First-principles data

* Be2Zn3Se5 (space group #160): hybrid DFT (HSE06) (remark: doubtful: it includes the strain energy of another functional's geometry) formation energy -0.8 eV/atom
* Sn4S2OSe3Te2 (space group #6), (001) biaxial strain, ε = +2.4%: r²SCAN+rVV10 (remark: doubtful: two programs disagree under rev-vdW-DF2) lattice constant c 12.24 Å
* Mg5TeSe4 (space group #71), (100) biaxial strain, ε = +1%: B3PW91 theoretical smallest direct gap 2.023 eV
* Mg2Cu3Ge (space group #194): MS2 formation energy -0.2 eV/atom